Simulation summary

According to DFT (r2SCAN), the 9 non-hydroxyl O atoms (those within 4 Å of the defect) at interstitial H (charge +1; as a hydroxyl; nearest metals Zn at 2.4 Å, Zn at 2.5 Å, Zn at 2.7 Å, In at 3.1 Å and Ga at 3.4 Å) in a-InGaZnO₄ at a low density of 5.53 g/cm³ (remark: not checked against measurements; a learned potential made the glass; includes a lasting rearrangement of the glass; without the cell's charged background, about 0.2 eV higher per unit of positive charge) has a mean initial-state chemical shift in O 1s binding energy with respect to the same sites in the defect-free host of 0.04 eV.